Computed values

HSE06 ΔSCF on r2SCAN geometries predicts that O on As's site next to Zn on Ga's site in zinc-blende GaAs in F-43m (charge 0, atom: As with 1 Zn at 2.38 Å and 3 Ga at 2.43 to 2.45 Å, 2.4 Å from the defect) (remark: such values missed their lab check; one k-point can split like atoms by about 0.3 eV) has an E_B(As 3d) − E_B(As 3d, perfect crystal) of -0.23 eV.